Simulation summary

SevenNet-l3i5 (machine-learned potential) run on PdAu₄Ag₃ [I4/mmm], (001) in-plane biaxial strain of +2.4%, no out-of-plane cell relaxation finished: E_strain = 15.39 meV per atom, mean in-plane stress σ_∥ (positive = tensile) = 5.423 GPa
DFT-HSE06 run on ZrNb₃Mo₃Al [R3] finished: computed E_gap = 0.00 eV
BEEF-vdW run on Pd₃Sn [Fm-3m], at the lattice parameters of Cu₃Sn finished: density of states within about 0.2 eV of the Fermi energy = 0.388 states/eV per atom, average v_F = 8.884 10⁵ m/s
DFT-PBEsol run on NbV4Ir [F-43m] finished: lowest zone-centre optic mode frequency (negative when imaginary) = 92.89 1/cm